When interstitial Si in La2NiGa (P21/m) is calculated with DFT-r2SCAN (remark: with one Ni atom pushed out of its site), the relaxation volume Ω_rel of an interstitial silicon atom is 19.8 Å3.